DFT results

Task: estimate the PBEsol result for LiCd2La3Pd3 (Amm2).
Answer: formation energy per atom -0.61 eV atom⁻¹

Task: estimate the PBEsol result for monoclinic Cu2ZnSiSSe3 (No. 8).
Answer: formation energy per atom -0.43 eV atom⁻¹

Q: What does r²SCAN+D3(BJ) give for an ultrathin sheet of monoclinic W2ReS5Se (No. 8) (1 monolayer)?
A: The formation energy per atom is -0.64 eV atom⁻¹.

Q: What does MS0 give for monoclinic Mo5S3Se7 (No. 8) (remark: doubtful: it includes the strain energy of another functional's geometry)?
A: The formation energy per atom is -0.69 eV atom⁻¹.

Task: estimate the LDA result for VCr (Fd-3m) (remark: doubtful: it includes the strain energy of another functional's geometry).
Answer: formation energy per atom -0.06 eV atom⁻¹

Task: estimate the HSE06 result for U3ReO12 (Im-3m) (remark: doubtful: it includes the strain energy of another functional's geometry).
Answer: formation energy per atom -2.71 eV atom⁻¹

Q: What does PBEsol give for tetragonal Mg4Cu5Zn (No. 123)?
A: The formation energy per atom is -0.07 eV atom⁻¹.

Q: What does HSE06 give for orthorhombic HfNb2Sb (No. 63)?
A: The formation energy per atom is -0.40 eV atom⁻¹.

Task: estimate the PET-MAD-S 1.6 (machine-learned potential) result for triclinic Al5Ga3N4P4 (No. 1).
Answer: formation energy per atom -0.70 eV atom⁻¹

Q: What does PET-OMAD-S+D3(BJ) (machine-learned potential) give for tetragonal MgHgPbSiP4 (No. 82)?
A: The formation energy per atom is -0.04 eV atom⁻¹.

Q: What does r2SCAN give for ZrNb2N (P4/nmm)?
A: The formation energy per atom is -0.93 eV atom⁻¹.

Q: What does mBEEF give for tetragonal MgLa3Al2 (No. 123) (remark: doubtful: it includes the strain energy of another functional's geometry)?
A: The formation energy per atom is -0.30 eV atom⁻¹.